First-principles data

formula	space group	system	method	remark	result
orthorhombic Lu3Si7	Cmmm	-	MACE-MPA-0 (machine-learned potential)	-	heat of formation -0.4 eV/atom
tetragonal SrWO4	I4_1/amd	-	r2SCAN	-	GH 23.76 GPa; E_Hill 63.93 GPa; C11 134.2 GPa; C12 25.18 GPa; C13 38.86 GPa
monoclinic Mg3CdPbSeTe4	Cm	on the lattice of Mg3CdHgSeTe4	GW (G0W0 from r2SCAN)	-	calculated band gap 2.3 eV
CsAlCl2Br2	R3m	-	MACE-MPA-0 (machine-learned potential)	-	lowest zone-center optical phonon frequency (negative if imaginary) -253.1 cm⁻¹
monoclinic Cu2CdGeSe2Te2	C2	-	GAM	-	heat of formation -0.2 eV/atom
monoclinic C4H7BrINS2	Cc	-	PBEsol	-	electron band mass 4.31 m₀
hexagonal Fe2GaC	P6_3/mmc	-	PBEsol	not the ground state	net magnetic moment μ 0.4 μB per atom
tetragonal Mn2IrCo2PdGa2	P-4m2	-	PBEsol	-	N(E) within ~0.2 eV of EF 0.365 states/eV per atom; spin polarization around the Fermi energy 61.04 %; largest atomic spin magnetic moment 3.216 μ_B
Cr2NiAu	P4/mmm	-	vdW-DF	-	net magnetic moment μ 0.0 μB per atom
rhombohedral LaY3Zn3Ga	R-3m	R-3m order with 25% unlike pairs	SevenNet-0 (machine-learned potential)	-	total energy minus that of the R3m configuration in which 50% of pairs are unlike 1.900 meV/atom
tetragonal Ba2FeTaO6	P4/mmm	+1.6% biaxial strain in the (001) plane	PBEsol	not the ground state	N(E) within ~0.2 eV of EF 0.259 states/eV per atom; spin polarization around the Fermi energy -46.60 %; largest atomic spin magnetic moment 3.387 μ_B; strain energy Es 6.441 meV/atom; average in-plane normal stress (+ tensile, − compressive) 4.937 GPa
trigonal V2Re7	P-3m1	-	MACE-MPA-0 (machine-learned potential)	-	heat of formation 0.0 eV/atom